DFT results

crystal & space group & system & functional & calculated largest spacing between adjacent energy levels near the Fermi level [eV] & calculated HOMO-LUMO gap [eV] & measured \\
\hline
PbFrF$_{3}$ & Pm$\bar{3}$m & - & r2SCAN meta-GGA & 3.255 & 3.255 & - \\
GaBP$_{2}$ & P$\bar{4}$m2 & - & GW (G0W0 from r2SCAN) & 1.287 & 1.287 & - \\
Ga4AlSb5 & Cm & - & r2SCAN+rVV10 & 0.568 & 0.568 & Al0.2Ga0.8Sb (alloy, F-43m): band gap 0.94 eV (300 K, cast ingot, p-type 8.6e17 to 2.8e18 cm-3, optical) \\
ZnCdMgS$_{3}$ & Cm & neutral point defect H$_{i}$, supercell of 36 atoms & r2SCAN+D3(BJ)-ATM & 1.692 & 0.370 & - \\